| Crystal | Symmetry | Case | Theory | Result |
|---|---|---|---|---|
| ScGaO$_{3}$ | R$\bar{3}$c, #167 | - | r2SCAN | m$_{h}$* (harmonic average over directions) 0.983 m0; G$_{VRH}$ 75.56 GPa; Young's modulus (Voigt–Reuss–Hill average) 195.8 GPa; elastic modulus C$_{11}$ 323.1 GPa; elastic modulus C$_{12}$ 158.6 GPa |
| B4 ZnO | - | +1.8% shear deformation between [0001] and [11$\bar{2}$0] | PBE | strain energy per atom 0.468 meV per atom; shear stress τ 0.666 GPa |